| formula | symmetry | system | theory | result |
|---|---|---|---|---|
| TiMoIr3Co3 | P-4m2 | - | HSE06 | average DOS within approximately ±0.2 eV of the Fermi level 0.319 states/eV per atom |
| Cu3SbS4 | P-43m | +2.4% uniaxial strain along [111], other dimensions held | r2SCAN+rVV10 | average DOS within approximately ±0.2 eV of the Fermi level 0.254 states/eV per atom |
| Heusler TiNi2Ga | Fm-3m | - | HSE06 | average DOS within approximately ±0.2 eV of the Fermi level 0.592 states/eV per atom; average vF 3.656 10⁵ m/s |
| hafnium niobium nitride (HfNb₃N₄) | Pmm2 | - | PBEsol | average DOS within approximately ±0.2 eV of the Fermi level 0.360 states/eV per atom; GH 193.5 GPa; VRH-averaged elastic modulus E 483.8 GPa; Poisson's ratio (Hill) 0.250; aggregate compressional wave velocity VP 7.625 km/s; transverse elastic wave velocity in the polycrystal 4.401 km/s |
| intermetallic PtAg₃ | P4/mmm | - | LDA | average DOS within approximately ±0.2 eV of the Fermi level 0.404 states/eV per atom; average vF 7.951 10⁵ m/s |
| SbTe₅ | P2/m | +3% biaxial (001) strain at constant perpendicular cell length | LDA | average DOS within approximately ±0.2 eV of the Fermi level 0.506 states/eV per atom; E_strain 15.82 meV/atom; average of the two in-plane principal stresses (tension taken as positive) 2.473 GPa |
| intermetallic YPdAg₄ | R3m | - | r2SCAN+SOC | average DOS within approximately ±0.2 eV of the Fermi level 0.534 states/eV per atom |
| hafnium nickel antimonide (Hf₆NiSb₂) | P-62m | - | PBEsol | average DOS within approximately ±0.2 eV of the Fermi level 0.589 states/eV per atom |